Calculated properties

Calculations on the (112̄0) silicon dicarbide surface (P3̄m1) (4.4 Å film) with WC yield an IP of 4.62 eV.
With DFT (PBE), we obtain for the (010) alpha-plumbous fluoride surface (Pnma) (5.8 Å film) an IP of 5.80 eV.
Calculations on a sheet of BiSb₃Te₆ (Pm) (2 layers) with PBEsol+D3 yield an IP of 4.84 eV.
Calculations on the (010) ordered Mg₀.₅Zn₀.₅O surface (Pmc2₁) (11.2 Å film) with optB88-vdW yield an IP of 5.07 eV.